Calculated properties

formula; space group; system; functional; remark; result
α-quartz SiO2; P3221; F on O's site next to Mg on Si's site, charge 0, spin 1/2, about C1 symmetry, nucleus: O with 1 Si at 1.56 Å and 1 Mg at 1.82 Å, 3.16 Å from the atom with the most spin; DD-PBE0 on HSE06 geometries; HSE06, which gave the structure, may spread the hole too far; "¹⁷O hyperfine coupling (Axx + Ayy + Azz)/3 -0.93 MHz; electron–nuclear dipolar coupling constant T for ¹⁷O (A∥ = A_iso + 2T) -2.10 MHz; ¹⁷O quadrupole coupling constant -2.72 MHz; N↑ − N↓ in the atom's Voronoi cell 0.010 electrons"
monoclinic HfO2; P21/c; vacancy of Hf, charge -1, spin 1/2, about C1 symmetry, nucleus: O with 2 Hf at 1.91 to 1.96 Å, 2.55 Å from the atom with the most spin; HSE06; the state is in doubt; "¹⁷O hyperfine coupling (Axx + Ayy + Azz)/3 -5.78 MHz; electron–nuclear dipolar coupling constant T for ¹⁷O (A∥ = A_iso + 2T) -4.16 MHz; ¹⁷O quadrupole coupling constant 1.33 MHz; ηQ 0.07; N↑ − N↓ in the atom's Voronoi cell 0.022 electrons; s-projected spin magnetization within the atom's PAW sphere 0.001 electrons"